{"compound": "elpasolite Cs2LiCeBr6", "method": "r²SCAN+U", "remark": "the magnetic order is undecided", "net magnetic moment μ [μB/atom]": 0.10}
{"compound": "ReNiP", "space_group": "Pnma", "method": "DFT (r2SCAN)", "net magnetic moment μ [μB/atom]": 0.00}
{"compound": "Cr2P2O7", "space_group": "C2/m", "method": "r²SCAN+U+rVV10", "net magnetic moment μ [μB/atom]": 0.00}
{"compound": "Mn4PN5", "space_group": "C2", "method": "DFT (r2SCAN)", "net magnetic moment μ [μB/atom]": 0.00}
{"compound": "KPS3", "space_group": "R3m", "method": "r²SCAN+rVV10", "net magnetic moment μ [μB/atom]": 0.00}
{"compound": "Ba4Fe4O11", "space_group": "C2/m", "method": "DFT (r2SCAN)", "net magnetic moment μ [μB/atom]": 0.00}
{"compound": "TlSn2I5", "space_group": "I4/mcm", "method": "HSE06+D3", "net magnetic moment μ [μB/atom]": 0.00}
{"compound": "Ba3NiO4", "space_group": "I4/mmm", "method": "r²SCAN+U", "remark": "the magnetic order is undecided", "net magnetic moment μ [μB/atom]": 0.25}
{"compound": "GdCo2Si2", "space_group": "I4/mmm", "method": "DFT (r2SCAN)", "net magnetic moment μ [μB/atom]": 0.00}
{"compound": "Ba(OH)Cl·2H2O", "space_group": "P4/nmm", "method": "DFT-PBEsol", "net magnetic moment μ [μB/atom]": 0.00}
{"compound": "Zn2P2Se6", "space_group": "P-31m", "method": "r²SCAN+rVV10", "net magnetic moment μ [μB/atom]": 0.00}
{"compound": "CsV3Bi4Sb", "space_group": "P6/mmm", "method": "DFT (r2SCAN)", "net magnetic moment μ [μB/atom]": 0.08}
{"compound": "tetragonal CsN3", "method": "r²SCAN+rVV10", "net magnetic moment μ [μB/atom]": 0.00}
{"compound": "FeGeVO5", "space_group": "C2/c", "method": "r²SCAN+U", "net magnetic moment μ [μB/atom]": 0.38}
{"compound": "CuBF5", "space_group": "P21", "method": "DFT (r2SCAN)", "net magnetic moment μ [μB/atom]": 0.00}
{"compound": "Ti2Ta3WOs4", "space_group": "R-3m", "method": "DFT-PBE", "net magnetic moment μ [μB/atom]": 0.00}
{"compound": "Ga2TiO5", "space_group": "Cmcm", "method": "DFT-PBE", "net magnetic moment μ [μB/atom]": 0.00}
{"compound": "Sr3Lu2O2F8", "space_group": "I4/mmm", "method": "DFT (r2SCAN)", "net magnetic moment μ [μB/atom]": 0.00}
{"compound": "SbBrCl2", "space_group": "Pnma", "method": "r²SCAN+rVV10", "net magnetic moment μ [μB/atom]": 0.00}
{"compound": "LiBiF4", "space_group": "I41/a", "method": "r²SCAN+U", "net magnetic moment μ [μB/atom]": 0.00}
{"compound": "SmPtSb", "space_group": "P63mc", "method": "DFT (r2SCAN)", "remark": "4f moments left out", "net magnetic moment μ [μB/atom]": 0.00}
{"compound": "Rb2CoPdF6", "space_group": "P4/mmm", "method": "r²SCAN+U", "net magnetic moment μ [μB/atom]": 0.00}
{"compound": "NaLi3(SO4)2", "space_group": "P2", "method": "hybrid DFT (HSE06)", "net magnetic moment μ [μB/atom]": 0.00}
{"compound": "ZrTaB4", "space_group": "P6/mmm", "method": "DFT (r2SCAN)", "net magnetic moment μ [μB/atom]": 0.00}
{"compound": "Mg2NbO3(BO3)", "space_group": "R3", "method": "r²SCANh", "net magnetic moment μ [μB/atom]": 0.00}
{"compound": "In2Nb3Tc3Te6", "space_group": "P-6", "method": "r²SCAN+rVV10", "net magnetic moment μ [μB/atom]": 0.00}
{"compound": "K2LiMnP2", "space_group": "P-4m2", "method": "DFT-PBE", "net magnetic moment μ [μB/atom]": 0.67}
{"compound": "tavorite-type LiV(PO4)F", "method": "r²SCAN+U", "remark": "the magnetic order is undecided", "net magnetic moment μ [μB/atom]": 0.25}
{"compound": "Li3EuCu5", "space_group": "R-3m", "method": "DFT (r2SCAN)", "net magnetic moment μ [μB/atom]": 0.81}
{"compound": "MnRhPdSn", "space_group": "F-43m", "method": "DFT (r2SCAN)", "net magnetic moment μ [μB/atom]": 1.15}
{"compound": "PrRh2B2", "space_group": "Fddd", "method": "DFT-PBE", "remark": "4f moments left out", "net magnetic moment μ [μB/atom]": 0.00}
{"compound": "LaCuZn4Si2", "space_group": "P4/mmm", "method": "DFT (r2SCAN)", "net magnetic moment μ [μB/atom]": 0.00}